Crystal  Space group  System  Functional  Ionization potential [eV]
Pb5S3Se2 (110) surface  I4/mmm, No. 139  6.0 Å film  rev-vdW-DF2  4.50